DFT results

harmonic transition-state theory on optB88-vdW//rev-vdW-DF2 gives the elementary step W(CH₃)₆* + * → W(CH₃)₅* + CH₃* on tetragonal WSi₂(112) with Si termination (remark: the same calculation in rev-vdW-DF2 missed its lab check on barriers) a decadic logarithm of the forward rate coefficient in s⁻¹ at 200 °C of 11.1, a decadic logarithm of the forward rate coefficient in s⁻¹ at 300 °C of 11.4, a decadic logarithm of the forward rate coefficient in s⁻¹ at 400 °C of 11.6, a log10 of the backward rate constant in site⁻¹ s⁻¹ at 300 °C and unit coverages of -2.4 and a log10 of the probability of reaction per surface impingement from the gas at 300 °C of -0.1. ωB97M(2)//PBE0-D3(BJ) gives the gas-phase reaction PtF4 → PtF3 + F (remark: not checked against measurements; spin-orbit coupling is treated only roughly) a bond dissociation enthalpy at 298 K of 277.5 kJ mol⁻¹. r2SCAN+rVV10//rev-vdW-DF2 predicts that the reaction cyclo[CCCHCHCH]* → CHCHCHCC* on Al-terminated RuAl(100) precovered with 5.6 Cl per nm² (slab area 1.07 × 10⁻¹⁴ cm² per cell) (remark: the same calculation in rev-vdW-DF2 missed its lab check on clean surfaces' barriers; the layer rearranges into a higher form than its reference, and a lower one may exist; the search may have missed a lower arrangement of the layer) has an activation energy (E_a) relative to the adsorbed reactant state of 1.84 eV. rev-vdW-DF2 predicts that Al substituting for one Si atom at a depth of 1.5 Å in Si-terminated IrSi(011) (cell edges b₀ < a₀ < c₀) has a z(Al) − z(top atoms of clean surface) of -1.63 Å, a shift of Al from its lattice site of 0.15 Å, a minimum Al–Ir interatomic distance of 2.51 Å, a minimum Al–Si interatomic distance of 2.61 Å, a net charge on aluminum (Bader partitioning) of 2.01 e and a maximum host-atom displacement Δr_max of 0.18 Å. DFT-r2SCAN predicts that the P-4m2 phase of Si₃Ge with carbon substituted for 2.08% of its germanium atoms (2.5×10²⁰ dopants per cm³) (atomically ordered alloy, neutral dopants on a regular lattice, r2SCAN cell of the dopant-free crystal) (remark: not checked against measurements) has a mean linear eigenstrain of the cell of -0.234 %, a fractional change in the c lattice constant if the supercell were relaxed of -0.252 %, a linear strain transverse to c on releasing the cell constraint of -0.225 %, a ratio of linear lattice strain to dopant concentration, ε/N of -9.30 Å3 and a calculated lattice-strain contribution to the doping-induced band gap change of -0.014 eV. PBE0-D3(BJ)//ωB97X-D3(BJ) gives the fragmentation of an isolated Fe(CO)₃(N₂) molecule into Fe(CO)₃⁻ and N₂ upon electron attachment (remark: not checked against measurements; a ground state's spin is unsure) a minimum energy thermochemically required for the reaction at 0 K of -0.90 eV. DFT-r2SCAN predicts that an O atom (neighbours Ga at 1.84 Å (which has 4 O), Zn at 1.95 Å (3 O), In at 2.10 Å (5 O); 2.49 Å from the defect) at an O vacancy holding two H (charge +1; as two H on metals; the missing O was bonded to 4 Zn; nearest metals Zn at 1.8 Å, Zn at 1.9 Å, Zn at 1.9 Å, Zn at 2.1 Å and Ga at 3.5 Å) in amorphous In-Ga-Zn oxide (In:Ga:Zn = 5:1:6) (remark: a learned potential made the glass; the structure isn't a minimum in HSE06; this form is never the stable one in HSE06) has an isotropic component of the ¹⁷O hyperfine tensor of -13.7 MHz, a ¹⁷O HFC tensor principal value of least magnitude of -7.5 MHz, a ¹⁷O HFC tensor principal value of intermediate magnitude of -7.6 MHz and a ¹⁷O hyperfine tensor eigenvalue of greatest magnitude of -26.0 MHz. DFT-r2SCAN predicts that an In atom (bonded to 4 O and 1 H; to 5 O without the defect; 1.89 Å from the defect) at an O vacancy holding one H (charge -1; as H on metal; the missing O was bonded to 3 In and 1 Ga; nearest metals Ga at 1.6 Å, In at 2.2 Å, In at 2.4 Å, In at 2.5 Å and Ga at 3.4 Å) in amorphous InGaZnO_x (In/Ga/Zn molar ratio 2/1/2) (remark: not checked against measurements; a learned potential made the glass; the structure isn't a minimum in HSE06; it may ionize in a larger cell; metals trap two of the electrons, and in HSE06 such forms are almost never as stable as charge +1; without the cell's charged background, about 0.2 eV higher per unit of positive charge; with the core hole its sign may differ) has an initial-state contribution to the In 1s binding energy shift from the average over In atoms in the defect-free film of 0.17 eV and a defect-induced initial-state shift in the In 1s binding energy of the same atom of -0.10 eV. r2SCAN+rVV10 gives polar orthorhombic (Pca21) Hf0.5Zr0.5O2 with Gd on 12.5% of the cation sites, Ge on 6.25% of the cation sites and compensating vacancies on 3.12% of the O sites (stress-free, one quasi-random Hf13Zr13Gd4Ge2O62 cell, uniform polarization reversal through the tetragonal structure) (remark: not checked against measurements; the tetragonal structure is distorted; the reversed state isn't stable) an activation energy to reach the tetragonal phase of 11.5 meV per formula unit. LAK ΔSCF on r2SCAN geometries gives an In atom (neighbours O at 2.02, 2.06, 2.08, 2.20 and 2.56 Å; nearest metal Ga at 3.33 Å) in amorphous InGaZnO_x (In/Ga/Zn molar ratio 1/4/1) (pristine structure from quench run 1) (remark: not checked against measurements; a learned potential made the glass) an In 3d chemical shift in binding energy, referenced to the average of all In sites in the defect-free film of 0.11 eV. LAK on r2SCAN geometries predicts that an O atom (bonded to 1 In, 1 Ga and 1 Zn; 3.55 Å from the defect) at interstitial H (charge -1; as H on metal; nearest metals Zn at 1.6 Å, Zn at 1.8 Å, Ga at 3.0 Å, Zn at 3.4 Å and Zn at 3.4 Å) in amorphous InGaZnO4 (cooled at 3 K/ps) (remark: such values missed their lab check; a learned potential made the glass; usually not the lowest form at this charge; includes a lasting rearrangement of the glass) has a ¹⁷O quadrupolar coupling constant C_Q of 4.76 MHz. HSE06 ΔSCF on r2SCAN+rVV10 geometries gives a Ga atom (bonded to 3 F, and to O of the surface) of intact adsorbed GaF3 on low-cristobalite SiO₂ (101) facet terminated by single silanols at 4.9/nm² (0.61 nm⁻² coverage) (remark: its lab check passed, but had no case like this; its calibration, in a metal, may not carry over) a Ga 2p3/2 core-level binding energy (CLBE, from the surface's pre-adsorption vacuum level, aligned to one measured peak) of 1125.04 eV.